Computed values

## RbTlI2 (space group #166), (10-10) surface, 8.7 Å thick layer
HLE16 results
E_vac − E_CBM: 2.9 eV

## CuAgIn4As2Te4 (space group #21)
DFT-r2SCAN results
atomic volume: 31 Å^3/atom

## MoP (space group #109)
DFT-r2SCAN results
ΔE_f: -0.7 eV per atom

## Sr3AsBi (space group #59)
DFT-PBEsol results
directional harmonic mean hole mass ⟨1/m_h*⟩⁻¹: 0.704 mₑ
VRH shear modulus G: 20.22 GPa
VRH Young's modulus: 50.54 GPa
VRH Poisson's ratio: 0.249
polycrystalline longitudinal sound velocity: 3.426 km/s

## ScNi5Al4 (space group #123)
PET-OMat-S (machine-learned potential) results
lowest optical phonon frequency at Γ (imaginary shown as negative): 81.33 cm^-1

## Zr3S5Te (space group #157), sheet, number of layers: 2
rVV10 results
remark: doubtful
ionization potential: 6.0 eV

## ScHfZn2 (space group #123)
DFT-HSE06 results
calculated E_gap: 0.0 eV

## Pd2Au5Ag (space group #55), Cu_Au defect (site 1 of 3), 1/20 substitution
DFT-r2SCAN results
electronic density of states near the Fermi level (within about 0.4 eV): 0.313 states/eV per atom

## Y5InTe4 (space group #87)
DFT-HSE06 results
calculated E_gap: 0.0 eV

## Ta3WS6Se2 (space group #44)
r2SCAN+D3(BJ) results
lattice parameter a: 3.320 Å
b-axis length: 24.64 Å
unit-cell edge length c: 5.740 Å

## high-pressure clinoenstatite (MgSiO3) (space group #15), Pb_Si defect, 1/8 substitution
DFT-HSE06 results
lattice parameter a: 9.596 Å
b-axis length: 8.947 Å
unit-cell edge length c: 5.101 Å
mean dopant-site bond length (CN = 4): 2.026 Å
change in cell volume per atom: 4.520 %

## SnAs (space group #194), (10-10) surface, 6.9 Å thick layer
DFT-r2SCAN results
E_vac − E_F: 4.8 eV

## Hf4ZrS4Se6 (space group #8), sheet, number of layers: 1
HSE06+D3(BJ) results
E_vac − E_CBM: 4.9 eV

## Sc2CoAl4Ge2 (space group #139), (100) surface, 4.0 Å thick layer
DFT-r2SCAN results
E_vac − E_F: 4.1 eV

## BaCa2As2O8 (space group #148), neutral V_O defect (2-fold site), 26-atom supercell, elemental reference states
DFT-PBEsol results
formation enthalpy: 2.6 eV

## Y2Pt3PdGe4 (space group #115)
DFT-PBEsol results
electronic density of states near the Fermi level (within about 0.4 eV): 0.492 states/eV per atom

## Pb7SnSe3Te5 (space group P1), neutral Pb vacancy (site 6 of 7), 32-atom cell
DFT-HSE06 results
calculated largest spacing between adjacent energy levels near the Fermi level: 0.614 eV
calculated HOMO-LUMO gap: 0.000 eV

## Sc3Ag4Ge2 (space group #157), neutral V_Ag defect (9-fold site), 27-atom supercell, elemental reference states
DFT-r2SCAN results
formation enthalpy: 0.4 eV

## InNiGe (space group #216), (110) surface, 8.4 Å thick layer
DFT (LDA) results
electronic density of states near the Fermi level (within about 0.2 eV): 0.623 states/eV per atom

## BaZnAl3 (space group #107), Cd_Al defect (5-fold site), 1/15 substitution
DFT-PBEsol results
ΔE_sub: 0.2 eV

## La2AsSb (space group P63/mmc), (11-20) surface, 11.0 Å film
DFT-r2SCAN results
average nearest-neighbour interatomic distance: 3.041 Å
extent of the slab's atomic coordinates along the surface normal: 8.968 Å
minimum interatomic distance: 2.966 Å

## CsScCdCl6 (space group #149)
PET-OMat-S (machine-learned potential) results
ΔE_f: -2.0 eV per atom

## ZnHfN2 (space group #156), (11-20) surface, 9.7 Å thick layer
HSE12 results
calculated lowest direct bandgap: 3.441 eV

## Rb4Mg4BiAs3 (space group #107)
PET-OMat-S (machine-learned potential) results
ΔE_f: -0.6 eV per atom